1. W/Pt(2 ML)/Ir(111) (single adatom, pseudomorphic film): r2SCAN+rVV10 (remark: this method missed its lab check on metal adatoms; the added element's arrangement is assumed) atomic adsorption energy with respect to the isolated atom (negative means binding) -5.320 eV
2. a-InGaZnO (In:Ga:Zn = 1:4:1), In atom (bonded to 5 O at 2.07 to 2.14 Å), quenched structure 6, no defects: HSE06 on r2SCAN geometries (remark: such values missed their lab check, which had only other elements; a learned potential made the glass) C_Q(¹¹⁵In) 259 MHz
3. I-adsorbed TiN(100) (θ = 2.8 I/nm², initially adsorbate-free surface), 0.71 nm² surface cell: r2SCAN+rVV10 (remark: from a provisional projection) initial-state average ICOHP of the back bonds to N left unbroken, for surface Ti that gains 1 added I neighbors -3.52 eV, avg. ICOHP (Ti–N back bonds, intact), after modification, surface Ti bound to 1 added I -3.09 eV
4. amorphous Al3O3N, reaction Al-O + H2 → Al-H + H-O of one molecule with one Al-O bond, at one 1.76 Å bond picked as typical, with the attacked Al bonded to 2 O and 2 N, and the leaving O to 3 Al at angles of 93° and 137° to the bond: r2SCAN+rVV10 (remark: barely checked against measurements; a learned potential made the glass; other bonds change too; probably about 0.2 eV too low, to judge by coupled cluster on molecules; the search is unsure in glasses with a metal; the attacked bond doesn't fully break) transition-state energy relative to the gas-phase molecule and pristine glass 2.31 eV, E_act with respect to the molecule's most favorable state next to the bond 1.72 eV